Al2CrRu3 (#164), double counting: fixed, bands: r2scan, kelvin: 600 by r2SCAN+DMFT at 600 K with a fixed double counting → proportion of states on the magnetic ions at the poorer edge of the DMFT band gap, defined as 0 if the gap is absent or set by a broad band 0.00 %
GeO6RuY (#163) by r2SCAN meta-GGA → shear modulus G 78 GPa, E 204 GPa